DFT results

initially bare Si(100), with buckled dimers (p(2×2)), then modified (added HF: 0.8 per nm²), recoil ejection of H from the surface, kick along the outward normal to the H atom, which has 1 H-Si bond to the surface and lies 0.07 Å below the highest atom, 1.18 nm² cell at 0 K; r2SCAN molecular dynamics (remark: this method missed its lab check on differences between elements' cohesive energies; from the kinematics of one elastic head-on hit from behind, so not a sputtering threshold); lowest helium-ion bombardment energy capable of producing the threshold recoil 5.55 eV; lowest neon-ion bombardment energy capable of producing the threshold recoil 19.7 eV; lowest argon-ion bombardment energy capable of producing the threshold recoil 37.2 eV; lowest krypton-ion bombardment energy capable of producing the threshold recoil 76.0 eV; lowest xenon-ion bombardment energy capable of producing the threshold recoil 118 eV; incident e⁻ energy at the onset of ejection by direct momentum transfer 1.64 keV